Calculations on SiF2I adsorbed on the Si-terminated CoSi2(111) surface with rev-vdW-DF2 yield a shortest interfacial Si–Co bond, adsorbate Si to surface Co of 2.28 angstrom, a shortest adsorbate-surface Si-Si bond length of 2.89 angstrom, a d_F–Si of the adsorbed species of 1.62 angstrom and a d_Si–I of the adsorbed species of 2.51 angstrom.
With ωB97X-D3(BJ), we obtain for gaseous SnCl2(NMe3)⁻ (doublet, in loosely held pieces, anion of: dichloro(trimethylamine)tin) an energy of zero-point vibrations of 3.357 eV.